Q: What does DFT-r2SCAN give for nitrogen on the oxygen site in monoclinic ZrO₂ (3-coordinate O site, mean O–Zr bond length 2.09 Å, spin-only moments 0 μB (charge +3) and 1 μB (charge +2), charge +2 in a higher-lying local minimum) (remark: one charge is never the lowest (negative U); the spin is unsure; a lower electronic state was found; from an extrapolated curve; such values missed their lab check)?
A: The reorganization energy in charge state +2, from the optimized geometry of charge state +3 is 3.64 eV.

Task: estimate the HISS result for the hydrogen interstitial in h-BN (N↑ − N↓ equivalent to 0 μB at q = +1 and 1 μB at q = 0) (remark: one charge is never the lowest (negative U); such values missed their lab check).
Answer: reorganization energy in charge state +1, from the optimized geometry of charge state 0 3.61 eV, electron–phonon coupling strength (Huang–Rhys factor) in charge state +1, from the geometry of charge state 0 17, ħΩ (charge +1, +1/0 configuration coordinate) 210 meV, reorganization energy in charge state 0, from the optimized geometry of charge state +1 1.44 eV, electron–phonon coupling strength (Huang–Rhys factor) in charge state 0, from the geometry of charge state +1 20 and ħΩ (charge 0, +1/0 configuration coordinate) 69 meV